| crystal | system | method | remark | result |
|---|---|---|---|---|
| Ge(100)-(2×1):H (one H per dimer atom) with 12.5 O per nm² adsorbed | periodic surface cell, 1.28 nm² in area | r2SCAN+rVV10 | a rebuilt layer, which a real surface needn't reach; this method missed its lab check on level shifts | highest occupied level of the slab's upper half (relative to vacuum) -6.59 eV; lowest unoccupied level of the slab's upper half (relative to vacuum) -5.30 eV |
| NH2/NH3-terminated AlN(0001) (3:1, one ligand on every top Al) after HF adsorption at 2.0 nm⁻² | periodic surface cell, 1.00 nm² in area | r2SCAN+rVV10 | the polar slab has an unscreened field | highest occupied level of the slab's upper half (relative to vacuum) -4.79 eV; lowest unoccupied level of the slab's upper half (relative to vacuum) -0.75 eV |
| Si(111), with one OH on each top Si atom, after replacing 2.6 OH per nm² by Cl | 1.15 nm² cell | r2SCAN+rVV10 | this method missed its lab check on level shifts | highest occupied level of the slab's upper half (relative to vacuum) -5.07 eV; lowest unoccupied level of the slab's upper half (relative to vacuum) -3.93 eV |
| initially bare monoclinic ZrO2(-111), after adsorbing 3.0 HCl per nm² | 1.33 nm² cell | HSE06//r2SCAN+rVV10 | a rebuilt layer, which a real surface needn't reach | highest occupied level of the slab's upper half (relative to vacuum) -7.99 eV; lowest unoccupied level of the slab's upper half (relative to vacuum) -2.74 eV |
| diamond(111), with one H on each top C atom, after replacing 9.1 H per nm² by F | periodic surface cell, 0.88 nm² in area | HSE06//r2SCAN+rVV10 | r2SCAN+rVV10 missed its lab check on level shifts | highest occupied level of the slab's upper half (relative to vacuum) -6.94 eV |